{"formula": "polar orthorhombic (Pca21) ZrO2 with Be on 3.12% of the cation sites and compensating vacancies on 1.56% of the O sites", "case": "lattice-matched to the polar phase's (111) plane under -2% biaxial strain, own minimum-energy orientation, cation disorder from a single Zr31BeO63 SQS", "xc": "HSE06 on r²SCAN+rVV10 geometries", "remark": "not checked against measurements", "computed band gap (counting any defect levels) [eV]": 5.09}
{"formula": "W(110) (clean surface)", "case": "C atom (bonded to 3 H and Al, and to W of the surface; one of 3 alike) of intact adsorbed AlMe3, adsorbed at a surface density of 0.88 × 10¹⁴ per cm²", "xc": "r²SCAN+rVV10", "remark": "at best metastable, as a reacted form is lower", "smallest bonded C–H distance [Å]": 1.09, "maximum C–H bond length [Å]": 1.12, "r(C-Al) [Å]": 2.00, "C–W bond length to the surface [Å]": 2.64, "perpendicular height above the outermost heavy atom of the adsorbate-free substrate [Å]": 2.7}